Compound  System  Theory  Remark  Result
iodine adatom on chlorine-precovered ruthenium (0001) (6.9 × 10¹⁴ Cl atoms/cm²)  supercell area of 1.02 nm²  r²SCAN+rVV10//rev-vdW-DF2  the same calculation in rev-vdW-DF2 missed its lab check on clean surfaces  adsorption energy (negative if bound) -2.46 eV; change in adsorption energy from the clean surface (positive if weaker) 1.44 eV
N(CH3)2-precovered Mo(110) (4.5 N(CH3)2 per nm²) with adsorbed SiH(CH3)3  supercell area of 1.12 nm²  r²SCAN+rVV10//rev-vdW-DF2  the same calculation in rev-vdW-DF2 missed its lab check on clean surfaces  adsorption energy (negative if bound) -0.37 eV
AlCl3 adsorbed on Al-terminated RuAl(100) precovered with 1.9 tmm per nm²  1.07 nm² cell, tmm: trimethylenemethane  rev-vdW-DF2  this method missed its lab check on clean surfaces  adsorption energy (negative if bound) -2.57 eV; change in adsorption energy from the clean surface (positive if weaker) -0.03 eV